ScMnNi4 (F-43m, No. 216)
functional: r2SCAN
largest atomic moment: 4.04 μB
magnetisation: 0.86 T
size of the spin polarisation at Fermi level: 71 %
lead of parallel spins over the best other order: 31 meV per magnetic atom

MnIrB (Pnma, No. 62)
functional: r2SCAN
largest atomic moment: 3.58 μB
magnetisation: 0.00 T
size of the spin polarisation at Fermi level: 0.00 %
lead of parallel spins over the best other order: -173 meV per magnetic atom

MnAl3 (I4/mmm, No. 139)
functional: r2SCAN
largest atomic moment: 2.91 μB
magnetisation: 0.00 T
size of the spin polarisation at Fermi level: 0.00 %
lead of parallel spins over the best other order: -41 meV per magnetic atom

Sr8Ti5Re3O24 (Pm-3m, No. 221)
functional: r²SCAN+U
remark: the magnetic order is undecided
largest atomic moment: 1.17 μB
magnetisation: 0.07 T
size of the spin polarisation at Fermi level: 21 %
lead of parallel spins over the best other order: -127 meV per magnetic atom

TiFeRhSn (F-43m, No. 216)
functional: r2SCAN
largest atomic moment: 2.20 μB
magnetisation: 0.00 T
size of the spin polarisation at Fermi level: 0.00 %
lead of parallel spins over the best other order: -129 meV per magnetic atom

VCr2Cu (P4mm, No. 99)
functional: r2SCAN
remark: the magnetic order is undecided
largest atomic moment: 2.76 μB
magnetisation: 0.00 T
size of the spin polarisation at Fermi level: 0.00 %

Fe3B2 (P4/mbm)
functional: r2SCAN
largest atomic moment: 2.68 μB
magnetisation: 1.90 T
size of the spin polarisation at Fermi level: 32 %
lead of parallel spins over the best other order: 126 meV per magnetic atom

MnIr (P4/mmm, No. 123)
functional: PBEsol
largest atomic moment: 2.58 μB
magnetisation: 0.00 T
size of the spin polarisation at Fermi level: 0.00 %
lead of parallel spins over the best other order: -297 meV per magnetic atom

CuFeRh2O5 (P-6m2, No. 187)
functional: HSE06
remark: the magnetic order is undecided
largest atomic moment: 3.72 μB
magnetisation: 0.00 T
lead of parallel spins over the best other order: -303 meV per magnetic atom

CrAuAl2 (Cmmm, No. 65)
functional: r2SCAN
largest atomic moment: 2.62 μB
magnetisation: 0.00 T
size of the spin polarisation at Fermi level: 0.00 %

VCoAl2 (P4/mmm)
functional: r2SCAN
largest atomic moment: 0.50 μB
magnetisation: 0.00 T
size of the spin polarisation at Fermi level: 0.00 %
lead of parallel spins over the best other order: -5 meV per magnetic atom

Cr2InAs3 (P1, No. 1)
functional: r²SCAN+rVV10
remark: the magnetic order is undecided
largest atomic moment: 2.95 μB
magnetisation: 0.00 T
size of the spin polarisation at Fermi level: 20 %
lead of parallel spins over the best other order: -28 meV per magnetic atom